First-principles data

an O vacancy in amorphous In-Zn oxide (In:Zn = 1:2) by DD-PBE0 (remark: a learned potential made the glass; not checked against measurements) → standard deviation over samples of the barrier to long-range migration out of the deepest site, charge state +2 0.15 eV